First-principles data

[DFT-r2SCAN] monoclinic C2GeSi11 in No. 8, neutral Si-on-C antisite (SiC) (site 2 of 2), 28-atom cell: average outward movement of the atoms coordinating the defect site = 0.291 Å, maximum host-atom displacement = 0.345 Å
[DFT-r2SCAN] Ba2Pd4AuSn3 in P-4m2, neutral Au vacancy, 40-atom cell: average outward movement of the atoms coordinating the defect site = -0.004 Å, maximum host-atom displacement = 0.038 Å
[DFT-r2SCAN] tetragonal zirconium titanium nitride Zr7TiN8 in No. 123, neutral missing N atom (VN) (site 3 of 4), 32-atom cell: average outward movement of the atoms coordinating the defect site = 0.051 Å, maximum host-atom displacement = 0.108 Å
[DFT-r2SCAN] Sc3Zr5N8 in R-3m, neutral N vacancy (next to 2 Sc and 4 Zr), 32-atom cell: average outward movement of the atoms coordinating the defect site = 0.053 Å, maximum host-atom displacement = 0.066 Å
[DFT-r2SCAN] rhombohedral AsGa4P3 in No. 160, neutral P-on-As antisite (PAs) (site 1 of 2), 48-atom cell: average outward movement of the atoms coordinating the defect site = -0.062 Å, maximum host-atom displacement = 0.065 Å
[DFT-r2SCAN] cubic strontium molybdenum fluoride SrMoF6 in No. 225, neutral missing Mo atom (VMo), 32-atom cell: average outward movement of the atoms coordinating the defect site = 0.240 Å, maximum host-atom displacement = 0.240 Å
[DFT-r2SCAN] VFePt2 in P4/mmm, neutral V-on-Fe antisite, 32-atom cell (remark: doubtful): average outward movement of the atoms coordinating the defect site = 0.016 Å, maximum host-atom displacement = 0.026 Å
[DFT-r2SCAN] SnGe4 in C2/m, neutral Ge vacancy (site 3 of 4), 30-atom cell: average outward movement of the atoms coordinating the defect site = -0.585 Å, maximum host-atom displacement = 2.085 Å
[DFT-r2SCAN] tetragonal intermetallic Zr3Co2Zn in No. 123, neutral missing Zn atom (VZn), 24-atom cell: average outward movement of the atoms coordinating the defect site = -0.059 Å, maximum host-atom displacement = 0.114 Å
[DFT-r2SCAN] CaMg6ZnO8 in P4/mmm, neutral O vacancy (next to 2 Ca, 2 Mg and 2 Zn), 32-atom cell: average outward movement of the atoms coordinating the defect site = -0.012 Å, maximum host-atom displacement = 0.084 Å
[DFT-r2SCAN] tetragonal intermetallic Sr2MgPt4Ga3 in No. 115, neutral Pt-on-Ga antisite (PtGa) (8-fold site), 40-atom cell: average outward movement of the atoms coordinating the defect site = 0.015 Å, maximum host-atom displacement = 0.156 Å
[DFT-r2SCAN] monoclinic intermetallic Ag3In5Sn in No. 8, neutral Ag-on-In antisite (AgIn) (site 3 of 5), 27-atom cell: average outward movement of the atoms coordinating the defect site = -0.057 Å, maximum host-atom displacement = 0.194 Å
[DFT-r2SCAN] hexagonal intermetallic YHf2Zn6 in No. 191, neutral Y-on-Zn antisite (YZn), 27-atom cell: average outward movement of the atoms coordinating the defect site = 0.149 Å, maximum host-atom displacement = 0.203 Å
[DFT-r2SCAN] MgYAgCu in F-43m, neutral Ag vacancy, 32-atom cell: average outward movement of the atoms coordinating the defect site = -0.058 Å, maximum host-atom displacement = 0.229 Å
[DFT-r2SCAN] tetragonal intermetallic MnPd9Ga2 in No. 123, neutral missing Pd atom (VPd) (site 3 of 4), 48-atom cell (remark: not the ground state): average outward movement of the atoms coordinating the defect site = -0.063 Å, maximum host-atom displacement = 0.116 Å
[DFT-r2SCAN] cubic potassium tungsten sulfide K3WS4 in No. 217, neutral missing K atom (VK), 32-atom cell: average outward movement of the atoms coordinating the defect site = -0.052 Å, maximum host-atom displacement = 0.467 Å
[r²SCAN+rVV10] hexagonal molybdenum vanadium telluride Mo3VTe8 in No. 187, neutral missing Te atom (Va_{Te}) (site 3 of 4), 36-atom cell: average outward movement of the atoms coordinating the defect site = 0.474 Å, maximum host-atom displacement = 1.742 Å
[DFT-r2SCAN] monoclinic Cd4S7TeZn4 in No. 6, neutral missing Cd atom (VCd) (site 4 of 4), 32-atom cell: average outward movement of the atoms coordinating the defect site = -0.105 Å, maximum host-atom displacement = 0.214 Å
[DFT-r2SCAN] LaPd5Al2 in I4/mmm, neutral Al vacancy, 32-atom cell: average outward movement of the atoms coordinating the defect site = -0.037 Å, maximum host-atom displacement = 0.059 Å
[DFT-PBEsol] monoclinic cesium iron sulfide CsFe2S3 in No. 12, neutral missing Cs atom (VCs), 24-atom cell: average outward movement of the atoms coordinating the defect site = 0.011 Å, maximum host-atom displacement = 0.063 Å
[DFT-r2SCAN] tetragonal gallium aluminum arsenide GaAl3As4 in No. 121, neutral missing Al atom (VAl) (site 2 of 2), 32-atom cell: average outward movement of the atoms coordinating the defect site = -0.046 Å, maximum host-atom displacement = 0.084 Å
[DFT-r2SCAN] monoclinic copper indium aluminum oxide Cu2InAlO4 in No. 12, neutral missing Cu atom (VCu) (site 1 of 3), 32-atom cell: average outward movement of the atoms coordinating the defect site = 0.023 Å, maximum host-atom displacement = 0.100 Å
[DFT-r2SCAN] tetragonal intermetallic ScZrTiAl in No. 129, neutral missing Zr atom (VZr), 32-atom cell: average outward movement of the atoms coordinating the defect site = -0.002 Å, maximum host-atom displacement = 0.036 Å
[DFT-r2SCAN] tetragonal magnesium yttrium palladium phosphide MgYPd5P2 in No. 123, neutral missing Mg atom (VMg), 36-atom cell: average outward movement of the atoms coordinating the defect site = -0.018 Å, maximum host-atom displacement = 0.033 Å
[DFT-r2SCAN] orthorhombic Br3Cs4H in No. 65, neutral missing Br atom (VBr) (site 1 of 2), 32-atom cell: average outward movement of the atoms coordinating the defect site = 0.067 Å, maximum host-atom displacement = 0.081 Å
[DFT-r2SCAN] monoclinic intermetallic YIn3 in No. 12, neutral In-on-Y antisite (InY) (site 2 of 2), 36-atom cell: average outward movement of the atoms coordinating the defect site = -0.040 Å, maximum host-atom displacement = 0.095 Å
[DFT-r2SCAN] monoclinic intermetallic YPd4Ga8 in No. 12, neutral missing Ga atom (VGa) (14-fold site), 26-atom cell: average outward movement of the atoms coordinating the defect site = -0.054 Å, maximum host-atom displacement = 0.331 Å
[DFT-r2SCAN] monoclinic LiYW2O8 (lithium yttrium tungstate) in No. 13, neutral missing O atom (VO) (site 4 of 4), 48-atom cell: average outward movement of the atoms coordinating the defect site = 0.197 Å, maximum host-atom displacement = 0.583 Å
[DFT-r2SCAN] tetragonal magnesium lanthanum palladium silicide MgLaPdSi2 in No. 119, neutral Mg-on-Pd antisite (MgPd), 25-atom cell: average outward movement of the atoms coordinating the defect site = 0.077 Å, maximum host-atom displacement = 0.083 Å
[DFT-r2SCAN] tetragonal ytterbium nickel phosphide YbNi4P2 in No. 136, neutral Ni-on-P antisite (NiP), 28-atom cell: average outward movement of the atoms coordinating the defect site = 0.076 Å, maximum host-atom displacement = 0.087 Å
[DFT-HSE06] NaBa4CuC2O10 in I-42m, neutral C vacancy, 36-atom cell: average outward movement of the atoms coordinating the defect site = -0.507 Å, maximum host-atom displacement = 1.388 Å
[DFT-r2SCAN] trigonal CMoN4Nb4 in No. 156, neutral missing C atom (VC), 40-atom cell: average outward movement of the atoms coordinating the defect site = 0.010 Å, maximum host-atom displacement = 0.045 Å